Computed values

1. gas-phase reaction Ti(NMe2)3(StBu) → Ti(NMe2)3 + StBu: a collision-limit estimate on PBE0-D3(BJ) (remark: not checked against measurements) log10 of the upper limit to the high-pressure-limit rate constant (s⁻¹) at 200 °C -16.1, log10 of the upper limit to the high-pressure-limit rate constant (s⁻¹) at 300 °C -9.8, log10 of the upper limit to the high-pressure-limit rate constant (s⁻¹) at 400 °C -5.4
2. the gas-phase reaction Nb(NtBu)Et3 → Nb(NtBu)Et2 + Et: a collision-limit estimate on ωB97M(2)//PBE0-D3(BJ) (remark: not checked against measurements) log10 of the upper limit to the high-pressure-limit rate constant (s⁻¹) at 200 °C -10.8, log10 of the upper limit to the high-pressure-limit rate constant (s⁻¹) at 300 °C -5.5, log10 of the upper limit to the high-pressure-limit rate constant (s⁻¹) at 400 °C -1.7
3. gas-phase reaction SiMe2(NH2)2 → SiMe2(NH2) + NH2: a collision-limit estimate on CCSD(T)//PBE0-D3(BJ) (remark: not checked against measurements) log10 of the upper limit to the high-pressure-limit rate constant (s⁻¹) at 200 °C -31.7, log10 of the upper limit to the high-pressure-limit rate constant (s⁻¹) at 300 °C -22.9, log10 of the upper limit to the high-pressure-limit rate constant (s⁻¹) at 400 °C -16.8
4. gas-phase reaction Mg(acac)2(OMe2) → Mg(acac)2 + Me2O, acac: acetylacetonato: a collision-limit estimate on ωB97M(2)//PBE0-D3(BJ) (remark: not checked against measurements) log10 of the upper limit to the high-pressure-limit rate constant (s⁻¹) at 200 °C 12.5
5. gas-phase reaction GaBr2 → GaBr + Br: a collision-limit estimate on PBE0-D3(BJ) (remark: not checked against measurements) log10 of the upper limit to the high-pressure-limit rate constant (s⁻¹) at 200 °C -2.5, log10 of the upper limit to the high-pressure-limit rate constant (s⁻¹) at 300 °C 0.6, log10 of the upper limit to the high-pressure-limit rate constant (s⁻¹) at 400 °C 2.8
6. the gas-phase reaction GeMe3(OSiH3) → GeMe2(OSiH3) + Me: a collision-limit estimate on r2SCAN-D4//PBE0-D3(BJ) (remark: not checked against measurements) log10 of the upper limit to the high-pressure-limit rate constant (s⁻¹) at 200 °C -15.8, log10 of the upper limit to the high-pressure-limit rate constant (s⁻¹) at 300 °C -9.8, log10 of the upper limit to the high-pressure-limit rate constant (s⁻¹) at 400 °C -5.7
7. gas-phase reaction AlCl2(OSiH3) → AlCl2 + OSiH3: a collision-limit estimate on ωB97M(2)//PBE0-D3(BJ) (remark: not checked against measurements) log10 of the upper limit to the high-pressure-limit rate constant (s⁻¹) at 200 °C -42.9, log10 of the upper limit to the high-pressure-limit rate constant (s⁻¹) at 300 °C -32.2, log10 of the upper limit to the high-pressure-limit rate constant (s⁻¹) at 400 °C -24.7
8. gas-phase reaction GeCl3(NCO) → GeCl3 + NCO: a collision-limit estimate on CCSD(T)//PBE0-D3(BJ) (remark: not checked against measurements) log10 of the upper limit to the high-pressure-limit rate constant (s⁻¹) at 200 °C -24.4, log10 of the upper limit to the high-pressure-limit rate constant (s⁻¹) at 300 °C -16.9, log10 of the upper limit to the high-pressure-limit rate constant (s⁻¹) at 400 °C -11.7
9. gas-phase reaction Co(dmp)3 → Co(dmp)2 + dmp, dmp: 3-dimethylaminopropyl: a collision-limit estimate on PBE0-D3(BJ) (remark: not checked against measurements; a ground state's spin is unsure; at the collision or kT/h limit) log10 of the upper limit to the high-pressure-limit rate constant (s⁻¹) at 400 °C 13.1
10. gas-phase reaction Pt(CO)3(PEt3) → Pt(CO)2(PEt3) + CO: a collision-limit estimate on r2SCAN-D4//PBE0-D3(BJ) (remark: not checked against measurements) log10 of the upper limit to the high-pressure-limit rate constant (s⁻¹) at 200 °C 8.8, log10 of the upper limit to the high-pressure-limit rate constant (s⁻¹) at 300 °C 10.5, log10 of the upper limit to the high-pressure-limit rate constant (s⁻¹) at 400 °C 11.7
11. gas-phase reaction Ca(NMe2)2 → Ca(NMe2) + NMe2: a collision-limit estimate on ωB97M-V//PBE0-D3(BJ) (remark: not checked against measurements) log10 of the upper limit to the high-pressure-limit rate constant (s⁻¹) at 200 °C -10.3, log10 of the upper limit to the high-pressure-limit rate constant (s⁻¹) at 300 °C -5.2, log10 of the upper limit to the high-pressure-limit rate constant (s⁻¹) at 400 °C -1.6
12. gas-phase reaction MoCl3 → MoCl2 + Cl: a collision-limit estimate on ωB97M-V//PBE0-D3(BJ) (remark: not checked against measurements) log10 of the upper limit to the high-pressure-limit rate constant (s⁻¹) at 200 °C -25.3, log10 of the upper limit to the high-pressure-limit rate constant (s⁻¹) at 300 °C -18.0, log10 of the upper limit to the high-pressure-limit rate constant (s⁻¹) at 400 °C -12.8
13. gas-phase reaction ZrI(OMe)3 → Zr(OMe)3 + I: a collision-limit estimate on PBE0-D3(BJ) (remark: not checked against measurements) log10 of the upper limit to the high-pressure-limit rate constant (s⁻¹) at 200 °C -21.6, log10 of the upper limit to the high-pressure-limit rate constant (s⁻¹) at 300 °C -14.7, log10 of the upper limit to the high-pressure-limit rate constant (s⁻¹) at 400 °C -9.9
14. gas-phase reaction InMe(OMe)2 → InMe(OMe) + OMe: a collision-limit estimate on ωB97M(2)//PBE0-D3(BJ) (remark: not checked against measurements) log10 of the upper limit to the high-pressure-limit rate constant (s⁻¹) at 200 °C -15.0, log10 of the upper limit to the high-pressure-limit rate constant (s⁻¹) at 300 °C -9.1, log10 of the upper limit to the high-pressure-limit rate constant (s⁻¹) at 400 °C -5.0
15. gas-phase reaction InF3(OMe2) → InF3 + Me2O: a collision-limit estimate on r2SCAN-D4//PBE0-D3(BJ) (remark: not checked against measurements) log10 of the upper limit to the high-pressure-limit rate constant (s⁻¹) at 200 °C 4.7, log10 of the upper limit to the high-pressure-limit rate constant (s⁻¹) at 300 °C 6.9, log10 of the upper limit to the high-pressure-limit rate constant (s⁻¹) at 400 °C 8.4
16. gas-phase reaction WCp2H2 → WCpH2 + Cp: a collision-limit estimate on ωB97M(2)//PBE0-D3(BJ) (remark: not checked against measurements; far from the other functionals; a ground state's spin is unsure) log10 of the upper limit to the high-pressure-limit rate constant (s⁻¹) at 200 °C -41.6, log10 of the upper limit to the high-pressure-limit rate constant (s⁻¹) at 300 °C -30.4, log10 of the upper limit to the high-pressure-limit rate constant (s⁻¹) at 400 °C -22.6
17. gas-phase reaction GaH2I → GaH2 + I: a collision-limit estimate on r2SCAN-D4//PBE0-D3(BJ) (remark: not checked against measurements) log10 of the upper limit to the high-pressure-limit rate constant (s⁻¹) at 200 °C -18.6, log10 of the upper limit to the high-pressure-limit rate constant (s⁻¹) at 300 °C -12.5, log10 of the upper limit to the high-pressure-limit rate constant (s⁻¹) at 400 °C -8.3
18. the gas-phase reaction MgCl(NEtMe) → MgCl + NEtMe: a collision-limit estimate on PBE0-D3(BJ) (remark: not checked against measurements) log10 of the upper limit to the high-pressure-limit rate constant (s⁻¹) at 200 °C -11.1, log10 of the upper limit to the high-pressure-limit rate constant (s⁻¹) at 300 °C -6.0, log10 of the upper limit to the high-pressure-limit rate constant (s⁻¹) at 400 °C -2.4
19. the gas-phase reaction SnCl2(SMe2) → SnCl2 + Me2S: a collision-limit estimate on ωB97M-V//PBE0-D3(BJ) (remark: not checked against measurements) log10 of the upper limit to the high-pressure-limit rate constant (s⁻¹) at 200 °C 8.9, log10 of the upper limit to the high-pressure-limit rate constant (s⁻¹) at 300 °C 10.5, log10 of the upper limit to the high-pressure-limit rate constant (s⁻¹) at 400 °C 11.6
20. gas-phase reaction SrCp2 → SrCp + Cp: a collision-limit estimate on ωB97M(2)//PBE0-D3(BJ) (remark: not checked against measurements) log10 of the upper limit to the high-pressure-limit rate constant (s⁻¹) at 200 °C -22.2, log10 of the upper limit to the high-pressure-limit rate constant (s⁻¹) at 300 °C -15.0, log10 of the upper limit to the high-pressure-limit rate constant (s⁻¹) at 400 °C -10.0
21. gas-phase reaction Ru(PhEt)(dmbd) → Ru(PhEt) + dmbd, PhEt: ethylbenzene, dmbd: 2,3-dimethylbutadiene: a collision-limit estimate on r2SCAN-D4//PBE0-D3(BJ) (remark: not checked against measurements) log10 of the upper limit to the high-pressure-limit rate constant (s⁻¹) at 200 °C -19.4, log10 of the upper limit to the high-pressure-limit rate constant (s⁻¹) at 300 °C -12.4, log10 of the upper limit to the high-pressure-limit rate constant (s⁻¹) at 400 °C -7.5
22. gas-phase reaction AlMe2(acac) → AlMe(acac) + Me, acac: acetylacetonato: a collision-limit estimate on PBE0-D3(BJ) (remark: not checked against measurements) log10 of the upper limit to the high-pressure-limit rate constant (s⁻¹) at 200 °C -20.5, log10 of the upper limit to the high-pressure-limit rate constant (s⁻¹) at 300 °C -13.7, log10 of the upper limit to the high-pressure-limit rate constant (s⁻¹) at 400 °C -9.0
23. gas-phase reaction Zr(OMe)4 → Zr(OMe)3 + OMe: a collision-limit estimate on PBE0-D3(BJ) (remark: not checked against measurements) log10 of the upper limit to the high-pressure-limit rate constant (s⁻¹) at 200 °C -29.4, log10 of the upper limit to the high-pressure-limit rate constant (s⁻¹) at 300 °C -20.7, log10 of the upper limit to the high-pressure-limit rate constant (s⁻¹) at 400 °C -14.6
24. the gas-phase reaction MoO2(OEt)2 → MoO2(OEt) + OEt: a collision-limit estimate on ωB97M(2)//PBE0-D3(BJ) (remark: not checked against measurements) log10 of the upper limit to the high-pressure-limit rate constant (s⁻¹) at 200 °C -24.5, log10 of the upper limit to the high-pressure-limit rate constant (s⁻¹) at 300 °C -16.6, log10 of the upper limit to the high-pressure-limit rate constant (s⁻¹) at 400 °C -11.1